Computed values

At the Boltzmann equation in r²SCAN level, sodium metaborate [R-3c, rhombohedral] (temperature: 300) shows an average κL (r2SCAN, 300 K) of 1.24 W m⁻¹ K⁻¹, a 300 K lattice thermal conductivity (LTC) in the lowest-κ direction from r2SCAN Boltzmann transport calculations of 1.12 W m⁻¹ K⁻¹, a ratio of maximum to minimum directional lattice thermal conductivity at 300 K from the Boltzmann transport equation with the r2SCAN functional of 1.16, a r2SCAN BTE mode-averaged phonon linewidth normalized by frequency at 300 K of 5.87 % and a wave-like tunneling fraction of the lattice thermal conductivity at 300 K from the Boltzmann transport equation with r2SCAN of 36.84 %.